crystal	symmetry	functional	result
SrMnNiP2	I-4m2	DFT (r2SCAN)	imaginary part of the interband dielectric function at 0.5 eV 20; imaginary part of the interband dielectric function at 0.75 eV 19; imaginary part of the interband dielectric function at 1 eV 16; imaginary part of the interband dielectric function at 1.25 eV 11; imaginary part of the interband dielectric function at 1.5 eV 10; imaginary part of the interband dielectric function at 2 eV 10
Ti3RhGe2	Immm	DFT (r2SCAN)	imaginary part of the interband dielectric function at 0.5 eV 53; imaginary part of the interband dielectric function at 0.75 eV 40; imaginary part of the interband dielectric function at 1 eV 32; imaginary part of the interband dielectric function at 1.25 eV 28; imaginary part of the interband dielectric function at 1.5 eV 26; imaginary part of the interband dielectric function at 2 eV 21
CaMnNiAs2	I-4m2	DFT (r2SCAN)	imaginary part of the interband dielectric function at 0.5 eV 42; imaginary part of the interband dielectric function at 0.75 eV 25; imaginary part of the interband dielectric function at 1 eV 18; imaginary part of the interband dielectric function at 1.25 eV 15; imaginary part of the interband dielectric function at 1.5 eV 12; imaginary part of the interband dielectric function at 2 eV 11
BaMgZnGa	R3m	DFT (r2SCAN)	imaginary part of the interband dielectric function at 3 eV 8.8; imaginary part of the interband dielectric function at 5 eV 4.1